At the detailed balance with unit sticking on r2SCAN+rVV10//rev-vdW-DF2 level, NO adsorbed on Mo(111) (remark: the same calculation in rev-vdW-DF2 missed its lab check on binding energies) shows a log10 of the thermal desorption rate constant k$_{des}$ in s⁻¹ at 200 °C of -21.1, a log10 of the thermal desorption rate constant k$_{des}$ in s⁻¹ at 300 °C of -14.5 and a log10 of the thermal desorption rate constant k$_{des}$ in s⁻¹ at 400 °C of -9.8.

According to detailed balance with unit sticking on optB88-vdW//rev-vdW-DF2, O$_{2}$* on Si-terminated t-MoSi$_{2}$(112) (remark: the same calculation in rev-vdW-DF2 missed its lab check on binding energies; the surface itself rearranges; some starts fell apart, so it may be short-lived) has a log10 of the thermal desorption rate constant k$_{des}$ in s⁻¹ at 200 °C of -9.6, a log10 of the thermal desorption rate constant k$_{des}$ in s⁻¹ at 300 °C of -5.0 and a log10 of the thermal desorption rate constant k$_{des}$ in s⁻¹ at 400 °C of -1.9.